Computed values

Compound  Case  Functional  Remark  Result
splitting by F⁻, with water as the solvent, of the Ta–N bond in the TaO(OH)₂-NHTaO(OH)₂ cluster used to model the oxidised surface of a nitride of tantalum  3 further explicit waters, etchant at 1 mol/L, a path on which the metal first binds the new group  ωB97M-V/SMD//B3LYP-D4  this method missed its lab check; the metal has fewer neighbors than in many solids, so may react far more easily than its film; the metal may hold too few waters; ωB97M-V's barriers on metals are below measured ones; forms with a further bridge, which can be much lower, were left out  ΔG‡ component at 25 °C from the electronic energy in vacuum 60.8 kJ mol⁻¹; solvation part of ΔG_act (continuum model, T = 25 °C) -10.9 kJ mol⁻¹; ZPE correction to the activation free energy at 25 °C -1.6 kJ mol⁻¹; thermal enthalpy term in the activation free energy at 25 °C -2.0 kJ mol⁻¹; entropic contribution (−TΔS‡) to the Gibbs free energy of activation at 25 °C 3.4 kJ mol⁻¹
an O vacancy in amorphous In-Ga-Zn oxide (In:Ga:Zn = 4:2:3)  168-atom sample no. 3  DD-PBE0  a learned potential made the glass; not checked against measurements; corrected for the glass's own relaxation  long-range migration enthalpy E_m from the ground-state site, q = +2 1.66 eV
α-quartz SiO₂  Oᵢ, net spin 0 μB at charge 0 and 1 μB at charge -1  DD-r²SCAN  a lower electronic state was found; one vibration describes it poorly; from an extrapolated curve; such barriers missed their lab check, and real ones can be far lower  nonradiative electron capture barrier in the Marcus approximation, charge state 0 before capture 0.01 eV; Marcus activation energy for hole capture by the defect in charge state -1 0.02 eV
amorphous mixed oxide of indium, gallium and zinc in the atomic proportions 1:1:2  O atom (bonded to 2 In, 1 Ga and 1 Zn at 1.85 to 2.31 Å), defect-free, quenched sample 1  r²SCAN with semicore states  such values missed their lab check; a learned potential made the glass  ¹⁷O quadrupole coupling constant (C_Q) -2.84 MHz
Si(111):H with one H per top Si  etch step (*Si)3SiH + HCl(g) → (*Si)3SiCl + H2(g) (HCl replacing H), 1.15 nm² cell  RPBE//r²SCAN+rVV10  not checked against measurements  E_ads before reaction (negative = bound) 0.05 eV; reaction energy at infinite separation of both reactants and products -0.65 eV; energy change from the separated reactants to the products as adsorbed, desorption not included -0.64 eV; desorption energy (E_des) of the gas-phase product -0.01 eV
adlayer of CH₃ on the Si-terminated (111) surface of CoSi₂  1.12 nm² cell  RPBE//rev-vdW-DF2  not checked against measurements; the surface itself rearranges; at best metastable in rev-vdW-DF2; a forced packing, past saturation; the thin slab's top layer has slid  integral adsorption energy per adsorbate at 11.7 nm⁻² (negative if bound) -1.00 eV
a shorted capacitor of wurtzite Al0.67Sc0.33N (0001) between Pt(111) electrodes  8 cation planes thick, ordered alloy with zigzag chains of the rarer cation, fcc Pt strained to fit the film, abrupt single-domain model, with Al in place of all the outermost cations at its top interface, polarized toward the top interface  spin-polarized r²SCAN+rVV10 on geometries relaxed without spin  the same calculation in HSE06 missed its lab check  electron barrier height for polarization directed away from the interface 1.74 eV; electron barrier Φ_e at the interface with positive bound polarization charge 1.92 eV; hole barrier height for polarization directed away from the interface 1.50 eV; Schottky barrier for holes Φ_Bp (P toward the contact) 1.32 eV
MoHCl₃/Mo(110)  -  rev-vdW-DF2  some starts fell apart, so it may be short-lived  d_min(Mo_ads-Mo_surf) 2.39 Å; nearest surface Mo distance from adsorbate Cl 2.50 Å; nearest surface Mo distance from adsorbate H 1.89 Å; longest Mo–Cl bond in the adsorbed species 2.80 Å; intra-adsorbate Mo–H bond length 1.86 Å
amorphous InGaZnO4  O atom (neighbours Zn at 1.94 Å (which has 4 O), Zn at 1.98 Å (4 O), Zn at 2.02 Å (5 O), Zn at 2.06 Å (4 O); 3.24 Å from the defect) at an O vacancy holding one H (charge -1; as H on metal; the missing O was bonded to 2 Ga and 1 Zn; nearest metals Ga at 1.9 Å, Zn at 2.5 Å, Ga at 2.9 Å, Ga at 3.1 Å and In at 3.6 Å)  HSE06 on r²SCAN geometries  such values missed their lab check; a learned potential made the glass; metals trap two of the electrons, and in HSE06 such forms are almost never as stable as charge +1; includes a lasting rearrangement of the glass; the sign means little, as η is near 1  ¹⁷O quadrupole coupling constant (C_Q) -2.02 MHz; quadrupole asymmetry parameter η 1
InSb  Mo_In  r²SCAN+rVV10  -  molybdenum Bader net charge at a total defect charge of +1 0.62 e
clean TiN(100)  reaction PhNMe2 → C8H10N* + H* (by C-H scission, with the H going to the surface's N; PhNMe2 = N,N-dimethylaniline), 1.16 nm² cell  r²SCAN+rVV10  this method missed its lab check on barriers  ΔE‡ (from the adsorbed state) 1.46 eV; E_TS − E(separated reactants) 0.02 eV
Al/Sc-terminated Al₃Sc(111) with adsorbed ScCl  -  RPBE//rev-vdW-DF2  the same calculation in rev-vdW-DF2 missed its lab check  formation energy relative to Sc(s), HCl(g) and H₂(g) -1.98 eV